DFT results

Within r2SCAN+rVV10, the (110) surface of BiRhS [P213] is found to have a surface energy per unit area of 1.30 J/m².